Simulation summary

Calculations on an In atom (bonded to 5 O; 3.71 Å from the defect) at an O vacancy holding one H (charge +1; as H on metal; the missing O was bonded to 1 Ga and 2 Zn; nearest metals Ga at 1.9 Å, Zn at 2.1 Å, Zn at 2.2 Å, Zn at 3.0 Å and Ga at 3.0 Å) in low-density a-InGaZnO4 model with ρ = 5.24 g·cm⁻³ with HSE06 on r²SCAN geometries (remark: such values missed their lab check, which had only other elements; a learned potential made the glass; includes a lasting rearrangement of the glass) yield an indium-115 quadrupolar coupling C_Q of 149 MHz.
Calculations on the fourth transition state in the aqueous cleavage of the Ge-Sn bond of Ge(OH)3-SnH3 (a cluster model of GeSn) by F⁻ (3 further explicit waters, etchant at 1 mol/L, associative path; at this point: H transfer) with ωB97M-V/SMD//B3LYP-D4 yield a net atomic charge of the germanium centre from intrinsic atomic orbitals of 1.76 e and a leaving Sn atom charge (IAO) of 0.17 e.
Calculations on an N atom (in C6H18N3Si; bonded to 2 C and Si) of reacted SiH(NMe2)3 (split into C6H18N3Si (on Ru) and H (on Ru)) on adsorbate-free Ru (0001) facet (adsorption density 0.99 nm⁻²) with r²SCAN ΔSCF on r²SCAN+rVV10 geometries (remark: not checked against measurements; other products may be lower; the hole is probably overscreened in this small cell) yield a N 1s core-level shift relative to N bonded to 2 C and Si in gas-phase SiH(NMe2)3, with the work function of the adsorbate-free surface added of -0.27 eV and a final-state (screening) part of the N 1s shift (relative to N bonded to 2 C and Si in gaseous SiH(NMe2)3, after adding the adsorbate-free surface's work function) of -1.84 eV.
With DD-RSH-CAM, we obtain for interstitial Ag in C (space group Fd-3m) (remark: a lower state may be missing; a further charge may be stable; this method missed its lab check) a q_max (stable charge states) of 1 e and a lowest stable defect charge state of -1 e.
With LDA, we obtain for Be-doped wurtzite GaN with 6.25% cation substitution and compensating N vacancies on 2.08% of N sites (fully relaxed, single Ga45Be3N47 SQS) (remark: not checked against measurements) a thickness coupling coefficient kt² of 1.8 %.
With HSE06 ΔSCF on HSE06+D3(BJ) geometries, we obtain for the mean line of the regular O atoms inside the amorphous HfO2 in a stack of amorphous HfO2 on monolayer WS2 (remark: one small model of the interface) a core-level O 1s binding energy (from the valence band maximum of monolayer WS2, calibrated to one measured line) of 528.76 eV.
Calculations on adsorbed layer of Cl atoms on Si/Ti-terminated Ti5Si3(0001) (cell cross-section 1.44 nm^2) with optB88-vdW//rev-vdW-DF2 (remark: not checked against measurements; the program warned about an electronic state) yield an E_f per adsorbate at 0.7 nm⁻² (average, referenced to Cl2(g)) of -3.68 eV.
With scalar-relativistic MP2, we obtain for a neutral Li atom interacting with a neutral Cs atom in vacuum (most stable electronic state found, E = 0 for the dissociated atoms) (remark: not checked against measurements; less sure, as one determinant describes the pair poorly) a potential energy of interaction with the atoms 2 Å apart of 2.557 eV, a potential energy of interaction with the atoms 2.2 Å apart of 1.626 eV and a potential energy of interaction with the atoms 2.4 Å apart of 1.007 eV.